* La₂AgZn (space group #25): r²SCAN V/N 26 Å³/atom
* Li₂CdUCl₈ (space group #10): r2SCAN+U shifted to the HSE06 gap refractive index at 589 nm in a direction 38° from the a axis 1.78, index of refraction along b at a wavelength of 589 nm 1.82, refractive index n for 589 nm light polarised at 42° to the c axis 1.85
* La₃CS₂ (space group #70): r²SCAN shortest La–C distance 2.71 Å, shortest La–S distance 2.91 Å
* C₁₀H₂₀Cl₂CuN₄O₁₀ (space group #2): r2SCAN+rVV10 band gap pressure coefficient -14.7 meV/GPa, computed volumetric deformation potential of the energy gap 0.26 eV, computed direct band gap deformation potential ∂Eg,dir/∂ln V -1.06 eV, bulk modulus B 17.7 GPa
* Au₆AlSn (space group #12): r²SCAN electric field gradient (EFG) Vzz at aluminum nuclei -3.84 ×10²¹ V/m², η of the EFG at Al 0.26, unsigned quadrupole coupling constant (QCC) of Al 13.6 MHz, highest nuclear quadrupole resonance frequency of aluminum 4.03 MHz, electric field gradient (EFG) Vzz at tin nuclei -8.15 ×10²¹ V/m², η of the EFG at Sn 0.11
* TlBr₃ (space group #12): r2SCAN+rVV10 C11 29.0 GPa, C12 13.4 GPa, C13 5.9 GPa, C22 30.1 GPa, C23 6.5 GPa, C33 22.2 GPa
* CsAgPb2Cl7 (space group I-4m2): r2SCAN+rVV10 hyperbolic window width 0.51 eV, absorptive part ε2 of the interband dielectric function averaged from 800 to 2500 nm 0.65
* MgRhAuZn (space group #47): r²SCAN mean Bader atomic volume of magnesium 5.1 Å³, mean Bader atomic volume of rhodium 20.0 Å³, mean Bader atomic volume of gold 22.3 Å³, mean Bader atomic volume of zinc 12.5 Å³
* Sc4AuC3 (space group P63/mmc): r²SCAN (remark: metallic, and in good metals electrons carry most of the heat) B/G 2.16, longitudinal wave speed cL 5.84 km/s, shear sound velocity 3.12 km/s, average sound speed v_avg 3.49 km/s, Debye temperature 422 K, amorphous limit of the lattice thermal conductivity 1.1 W/m·K
* NaCrP₂O₇ (space group #14): r2SCAN+U energy offset ΔE to the next same-spin valence band 0.06 eV
* AgInP2Se6 (space group P-31c): r2SCAN+rVV10 shifted to the HSE06 gap long-wavelength refractive index 2.82, ε_inf 7.95, refractive index at a wavelength of 589 nm 3.18, zero-frequency electronic birefringence Δn(0) 0.356, optical birefringence at 589 nm 0.519, optical absorption edge at 1 μm⁻¹ (direct transitions only) 2.09 eV
* YSc₂AlS₆ (space group #146): r²SCAN effective mass of conduction electrons within the a–b plane 1.0 m0, me* along c 2.1 m0
* La₄PdZn (space group #216): r²SCAN La 5d contribution to N(EF) in states per eV per La atom 1.06, La 4f contribution to N(EF) in states per eV per La atom 0.11, Pd 4d contribution to N(EF) in states per eV per Pd atom 0.15, Zn 3d contribution to N(EF) in states per eV per Zn atom 0.011
* Fe2Co (space group Cmmm): r²SCAN saturation magnetization 2.46 T, spin polarisation P(EF) -32 %; vs observed: Fe2Co (phase not stated): saturation magnetisation = 2.43 T (298 K, saturation induction, approximate composition)
* Ag₂Mn(BO₃)₂ (space group #148): HSE maximum absolute site-projected moment within Mn spheres 2.69 μB
* WOs3 (space group P63/mmc): r²SCAN spectral reflectance R(λ) at 450 nm 54 %, spectral reflectance R(λ) at 550 nm 50 %, spectral reflectance R(λ) at 633 nm 50 %, spectral reflectance R(λ) at 650 nm 51 %
* La10Sn3Bi3 (space group P-62m): r²SCAN G-modulus 27.6 GPa, Young modulus 69.7 GPa, Poisson's ratio ν 0.26, ρ 7.08 g cm⁻³, bulk modulus B 48.2 GPa, A^U 0.07
* C6H6CuIN2O (space group P21/c): HSE computed energy gap 2.4 eV
* Ti₃Ru₄Al (space group #47): r²SCAN bare plasma frequency ωpl 4.23 eV, root mean square (RMS) electron velocity on the Fermi surface 5.85 ×10⁵ m/s, ρ0 × λ 16.9 ×10⁻¹⁶ Ω m², smallest principal plasma frequency 3.38 eV, max. plasma freq. 5.12 eV, electrical resistivity times electron mean free path (ρ·λ) for transport along the best axis 12.2 ×10⁻¹⁶ Ω m²
* Cs₂KWF₆ (space group #166): r2SCAN+U shortest W–F distance 2.07 Å, shortest K–F distance 2.43 Å, shortest Cs–F distance 3.17 Å
* LiTlO (space group #166): r2SCAN+rVV10 conduction-band effective mass 0.89 m0
* Al₂CrO₅ (space group #15): r2SCAN+U fully spin-polarised energy range at the top of the valence band 0.65 eV, spin splitting between the conduction band edges 1.79 eV
* CsPuTe2 (space group R-3m): r2SCAN+rVV10 electric field gradient (EFG) Vzz at cesium nuclei -9.15 ×10²¹ V/m², η of the EFG at Cs 0.07, unsigned quadrupole coupling constant (QCC) of Cs 0.759 MHz, highest nuclear quadrupole resonance frequency of cesium 0.162 MHz, electric field gradient (EFG) Vzz at tellurium nuclei -2.14 ×10²¹ V/m², η of the EFG at Te 0.07
* Y3CrS6 (space group Pnnm): r2SCAN shifted to the HSE06 gap refractive index at 589 nm for light polarized along a 3.12, index of refraction along b at a wavelength of 589 nm 3.21, c-axis refractive index at 589 nm 3.17